{"formula": "HfGa2", "sg": "I4_1/amd", "case": "(001) facet, 12.6 Å thick layer", "xc": "DFT-PBEsol", "calculated band gap [eV]": 0.00}
{"formula": "matlockite-type SrFBr", "observed": "a = 4.218, c = 7.337 Å (PbFCl type)", "xc": "DFT-r2SCAN", "lattice constant a [Å]": 4.226, "lattice constant c [Å]": 7.381}
{"formula": "WMoSe2S2", "sg": "P3m1", "case": "selenium-site arsenic (next to 3 W), 1 of 8 replaced", "xc": "DFT-PBE", "remark": "doubtful: it includes the strain energy of another functional's geometry", "substitution energy [eV]": 1.51}
{"formula": "SbAsI6", "sg": "R3", "xc": "PBE+D3(BJ)", "energy of formation [eV/atom]": -0.59}